First-principles data

| crystal | space group | functional | bulk elastic modulus [GPa] |
|---|---|---|---|
| orthorhombic NbP2V | Pmc2_1 | PET-MAD-S 1.6 (machine-learned potential) | 136 |